compound & space group & system & method & remark & result & observed \\
\hline
monoclinic SrBiMnO4 & C2 & - & DFT (r2SCAN) & - & total magnetic moment per atom 0.6 Bohr magnetons per atom & - \\
tetragonal InGaAl2N4 & P-42m & sheared by +4.5% between the [110] and [001] axes & DFT-PBEsol & without LO-TO splitting & ω_max(Γ) 669 cm^-1 & - \\
WMoO6 & P4/mmm & - & DFT-PBE & - & atomic volume 14 Å^3/atom & - \\
monoclinic AlTaO4 & Pc & - & r2SCAN+rVV10 & - & heat of formation -3.2 eV atom⁻¹ & - \\
hexagonal AlP & P63/mmc & - & DFT-PBEsol & - & DOS near EF (about ±0.2 eV) 0.163 states/eV per atom; average band velocity magnitude at EF 4.268 10⁵ m/s; total energy per atom referenced to the zinc-blende (B3) structure 260.1 meV atom⁻¹ & - \\
monoclinic ordered NiSi0.25Ge0.75 & Pm & sheared by +2.4% between the [001] and [010] axes & PET-OMat-S (machine-learned potential) & - & elastic strain energy 1.708 meV atom⁻¹; tangential stress 1.726 GPa & - \\
rhombohedral Ni3SO6 & R3 & +1.5% (0001) biaxial strain & r2SCAN+rVV10 & not the ground state & maximum local spin moment 1.640 μB; elastic strain energy 5.465 meV atom⁻¹; ⟨σ∥⟩ (tension positive) 6.379 GPa & - \\
βII-Li3VO4 & - & +1.5% biaxial strain in (001), no Poisson relaxation & DFT-PBEsol & - & lowest zone-center optical phonon frequency (negative if imaginary) 141.1 cm^-1; ⟨ε∞⟩ 3.208; mean long-wavelength refractive index 1.791 & - \\
alpha-quartz BeF2 & P3121 & +1.5% biaxial strain in the (0001) plane, other dimensions held & MACE-MPA-0+D3(BJ) (machine-learned potential) & without LO-TO splitting & ω_max(Γ) 817 cm^-1 & - \\
orthorhombic Ba2TiSnO6 & Amm2 & - & PBEsol+U & doubtful & hole effective mass (harmonic mean over directions) 1.134 m_0 & - \\
ScTaO4 & P21 & - & MACE-MPA-0 (machine-learned potential) & without LO-TO splitting & ω_max(Γ) 792 cm^-1 & - \\
hexagonal Na3P & P63/mmc & - & DFT-PBEsol & - & density 1.800 g/cm³; average nearest-neighbor distance 2.868 angstrom; cell parameter a 4.927 angstrom; unit-cell edge length c 8.771 angstrom; average distance from the P site to its 11 nearest neighbors 3.054 angstrom & density 1.74 g/cm³ (Na3As type, 298 K), a = 4.99, c = 8.815 Å (Na3As type) \\